- ReCo<sub>2</sub>Ge [Fm-3m, #225]: SevenNet-l3i5 (machine-learned potential) average volume per atom 12.6 Å³ per atom
- BaYMn4P4 [P4/mmm], at 1.5 GPa: PBEsol volume strain ε<sub>V</sub> -1.304 %